DFT results

bixbyite yttrium sesquioxide, Ge–N defect pair (Ge_Y–N_O), charge +3, spin 1/2, on the Y site with 6 O at a mean 2.28 Å, about C1 symmetry, nucleus: Y with 6 O at 2.20 to 2.42 Å, 3.27 Å from the atom with the most spin; HSE06 (remark: the isotropic part lacks core polarization); A_iso(⁸⁹Y) -5.80 MHz; ⁸⁹Y uniaxial hyperfine constant (A∥ − a_iso)/2 -0.77 MHz